Computed values

PBE0-D3(BJ)//ωB97X-D3(BJ) predicts that ion-pair production in the gas phase (e + AuCl(PH3) → PH3⁺ + AuCl⁻ + e) (remark: not checked against measurements) has a thermochemical threshold energy at 0 K of 10.05 eV.
PBE0-D3(BJ)//ωB97X-D3(BJ) gives the gas-phase dissociative ionization e⁻ + MoOCl(OEt) → MoO(OEt)⁺ + Cl + 2 e⁻ (remark: not checked against measurements) a thermochemical threshold energy at 0 K of 11.91 eV.